Calculated properties

trigonal CaBe2P2 [P-3m1]
functional: r2SCAN+rVV10
net magnetic moment μ: 0.00 μB per atom

monoclinic Nd2Si2O7 [C2/m]
functional: r2SCAN
remark: 4f moments left out
net magnetic moment μ: 0.00 μB per atom